With r²SCAN, we obtain for AlB2-type niobium diboride a B_0 of 296 GPa.

With PET-MAD-S 1.6 (machine-learned potential), we obtain for löllingite-type ruthenium diarsenide a B_0 of 145 GPa.